formula  symmetry  functional  remark  result
Hf<sub>4</sub>Ir<sub>4</sub>Co<sub>4</sub>Zn<sub>3</sub>In  #215  PET-OMat-S (machine-learned potential)  -  polycrystalline shear modulus in the Voigt-Reuss-Hill approximation 66.64 GPa; Young's modulus (Voigt–Reuss–Hill average) 178.2 GPa; highest zone-center phonon frequency of the computed cell 212.6 cm^-1; E<sub>mix</sub> (ref. HfIrCoIn and HfIrCoZn, both F-43m) 5.637 meV/atom; Poisson's ratio from the Hill-averaged bulk and shear moduli 0.337; polycrystalline longitudinal elastic wave velocity v<sub>l</sub> 4.421 km/s
Al2SbP  P-4m2  PBEsol  -  polycrystalline shear modulus in the Voigt-Reuss-Hill approximation 35.61 GPa; Young's modulus (Voigt–Reuss–Hill average) 90.80 GPa; E<sub>mix</sub> (ref. AlP and AlSb, both F-43m) 70.30 meV/atom; Poisson's ratio from the Hill-averaged bulk and shear moduli 0.275; polycrystalline longitudinal elastic wave velocity v<sub>l</sub> 5.731 km/s; polycrystalline transverse sound velocity 3.192 km/s
Co2Pd5AuNi6  C2  EAM (force field)  -  polycrystalline shear modulus in the Voigt-Reuss-Hill approximation 45.12 GPa; Young's modulus (Voigt–Reuss–Hill average) 123.5 GPa; highest zone-center phonon frequency of the computed cell 260.8 cm^-1; E<sub>mix</sub> (ref. CoPd<sub>3</sub>Ni<sub>3</sub> and CoAu<sub>3</sub>Ni<sub>3</sub>, both Imm2) -1.668 meV/atom; Poisson's ratio from the Hill-averaged bulk and shear moduli 0.368; polycrystalline longitudinal elastic wave velocity v<sub>l</sub> 4.445 km/s
ZrCl<sub>2</sub>Br<sub>2</sub>  #13  PET-MAD-S 1.6+D3(BJ) (machine-learned potential)  -  polycrystalline shear modulus in the Voigt-Reuss-Hill approximation 6.78 GPa; Young's modulus (Voigt–Reuss–Hill average) 17.37 GPa; Poisson's ratio from the Hill-averaged bulk and shear moduli 0.280
VPd<sub>5</sub>  #65  MEAM (force field)  -  polycrystalline shear modulus in the Voigt-Reuss-Hill approximation 59.62 GPa; Young's modulus (Voigt–Reuss–Hill average) 163.6 GPa; Poisson's ratio from the Hill-averaged bulk and shear moduli 0.372; polycrystalline longitudinal elastic wave velocity v<sub>l</sub> 5.136 km/s; polycrystalline transverse sound velocity 2.320 km/s; Debye temperature from elastic wave velocities 318.9 K
Y2TiMnGa2B  Cm  MACE-MPA-0 (machine-learned potential)  -  polycrystalline shear modulus in the Voigt-Reuss-Hill approximation 30.95 GPa; Young's modulus (Voigt–Reuss–Hill average) 79.13 GPa; highest zone-center phonon frequency of the computed cell 455.2 cm^-1; E<sub>mix</sub> (ref. Y<sub>2</sub>Mn<sub>2</sub>Ga<sub>2</sub>B and Y<sub>2</sub>Ti<sub>2</sub>Ga<sub>2</sub>B, both C2/m) -17.62 meV/atom; Poisson's ratio from the Hill-averaged bulk and shear moduli 0.278; polycrystalline longitudinal elastic wave velocity v<sub>l</sub> 4.298 km/s
Sr<sub>2</sub>ScTiO<sub>6</sub>  #225  MACE-MPA-0 (machine-learned potential)  -  polycrystalline shear modulus in the Voigt-Reuss-Hill approximation 66.84 GPa; Young's modulus (Voigt–Reuss–Hill average) 174.1 GPa; elastic constant C<sub>11</sub> 275.2 GPa; elastic constant C<sub>12</sub> 82.77 GPa; elastic constant C<sub>44</sub> 52.19 GPa; highest zone-center phonon frequency of the computed cell 737.5 cm^-1
CsAgSnCl<sub>6</sub>  #149  MACE-MPA-0 (machine-learned potential)  -  polycrystalline shear modulus in the Voigt-Reuss-Hill approximation 3.12 GPa; Young's modulus (Voigt–Reuss–Hill average) 8.47 GPa; elastic constant C<sub>11</sub> 20.36 GPa; elastic constant C<sub>12</sub> 13.57 GPa; elastic constant C<sub>13</sub> 6.29 GPa; elastic constant C<sub>33</sub> 9.08 GPa
ordered Hg<sub>0.25</sub>Zn<sub>0.75</sub>S<sub>0.75</sub>Se<sub>0.25</sub>  #156  PET-OMat-S (machine-learned potential)  -  polycrystalline shear modulus in the Voigt-Reuss-Hill approximation 25.56 GPa; Young's modulus (Voigt–Reuss–Hill average) 67.02 GPa; elastic constant C<sub>11</sub> 91.17 GPa; elastic constant C<sub>12</sub> 43.32 GPa; elastic constant C<sub>13</sub> 37.12 GPa; elastic constant C<sub>33</sub> 117.0 GPa
La2Au3GaAl4  P-4m2  PET-MAD-S 1.6 (machine-learned potential)  -  polycrystalline shear modulus in the Voigt-Reuss-Hill approximation 39.02 GPa; Young's modulus (Voigt–Reuss–Hill average) 102.8 GPa; elastic constant C<sub>11</sub> 146.2 GPa; elastic constant C<sub>12</sub> 47.97 GPa; elastic constant C<sub>13</sub> 77.71 GPa; elastic constant C<sub>33</sub> 152.6 GPa
UVMoO<sub>6</sub>  #8  PET-OMat-S (machine-learned potential)  -  polycrystalline shear modulus in the Voigt-Reuss-Hill approximation 40.77 GPa; Young's modulus (Voigt–Reuss–Hill average) 111.0 GPa; highest zone-center phonon frequency of the computed cell 677.4 cm^-1; Poisson's ratio from the Hill-averaged bulk and shear moduli 0.361; polycrystalline longitudinal elastic wave velocity v<sub>l</sub> 5.276 km/s; polycrystalline transverse sound velocity 2.459 km/s
ScGa<sub>3</sub>Al<sub>2</sub>P<sub>6</sub>  #21  PET-OMAD-S (machine-learned potential)  -  polycrystalline shear modulus in the Voigt-Reuss-Hill approximation 28.71 GPa; Young's modulus (Voigt–Reuss–Hill average) 76.70 GPa; highest zone-center phonon frequency of the computed cell 414.8 cm^-1; E<sub>mix</sub> (ref. Ga<sub>2</sub>AlP<sub>3</sub> and Sc<sub>2</sub>AlP<sub>3</sub>, both C222) 29.69 meV/atom; Poisson's ratio from the Hill-averaged bulk and shear moduli 0.336; polycrystalline longitudinal elastic wave velocity v<sub>l</sub> 5.995 km/s
ScSb<sub>5</sub>Se<sub>6</sub>Te<sub>3</sub>  #8  PET-OMAD-S+D3(BJ) (machine-learned potential)  -  polycrystalline shear modulus in the Voigt-Reuss-Hill approximation 22.53 GPa; Young's modulus (Voigt–Reuss–Hill average) 58.34 GPa; Poisson's ratio from the Hill-averaged bulk and shear moduli 0.294
MnBeTe<sub>2</sub>  #8  MACE-MPA-0 (machine-learned potential)  not the ground state  polycrystalline shear modulus in the Voigt-Reuss-Hill approximation 22.46 GPa; Young's modulus (Voigt–Reuss–Hill average) 58.20 GPa; highest zone-center phonon frequency of the computed cell 451.0 cm^-1; Poisson's ratio from the Hill-averaged bulk and shear moduli 0.296; polycrystalline longitudinal elastic wave velocity v<sub>l</sub> 4.013 km/s; polycrystalline transverse sound velocity 2.162 km/s
Y2Au2Pb  P42/mnm  PBEsol  -  polycrystalline shear modulus in the Voigt-Reuss-Hill approximation 35.02 GPa; Young's modulus (Voigt–Reuss–Hill average) 92.37 GPa; elastic constant C<sub>11</sub> 121.4 GPa; elastic constant C<sub>12</sub> 75.59 GPa; elastic constant C<sub>13</sub> 61.17 GPa; elastic constant C<sub>33</sub> 126.8 GPa
PdAuIn4  P4/mmm  PET-OMat-S (machine-learned potential)  -  polycrystalline shear modulus in the Voigt-Reuss-Hill approximation 25.04 GPa; Young's modulus (Voigt–Reuss–Hill average) 65.41 GPa; elastic constant C<sub>11</sub> 88.54 GPa; elastic constant C<sub>12</sub> 36.95 GPa; elastic constant C<sub>13</sub> 42.48 GPa; elastic constant C<sub>33</sub> 84.62 GPa